formula & symmetry & system & method & mean isomer shift against EuF3 [mm/s] \\
\hline
Eu1 N2 O2 Si2 & No. 1 & Eu-151 Moessbauer spectrometry & r²SCAN & -13.1 \\
Cl3 Eu5 O10 Se2 & No. 12 & Eu-151 Moessbauer spectrometry & r²SCAN & 0.6 \\
Br1 Cl1 Eu2 H2 & No. 99 & Eu-151 Moessbauer spectrometry & r²SCAN & -12.8 \\
Eu5 H1 Si3 & No. 97 & Eu-151 Moessbauer spectrometry & r²SCAN & -7.2 \\
Eu2CuS3 & Pnma & 151Eu Mössbauer spectrum & r²SCAN & -7.7 \\
B6 Eu3 Rh8 & No. 69 & Eu-151 Moessbauer spectrometry & r²SCAN & -6.0 \\
Eu3 Li1 O4 & No. 62 & Eu-151 Moessbauer spectrometry & r²SCAN & -7.1 \\
Ba3 Eu3 Na1 O20 Si6 & No. 40 & Eu-151 Moessbauer spectrometry & r²SCAN & 1.5 \\
Ba2 Eu2 O8 Pt1 Zn1 & No. 62 & Eu-151 Moessbauer spectrometry & r²SCAN & 1.7 \\
BaEu2ZnO5 & Pnma & 151Eu Mössbauer spectrum & r²SCAN & 1.6 \\
Ba5Eu8Zn4O21 & I4/m & 151Eu Mössbauer spectrum & r²SCAN & 1.6 \\
Eu3 Ga4 Ge6 & No. 12 & Eu-151 Moessbauer spectrometry & r²SCAN & -10.1 \\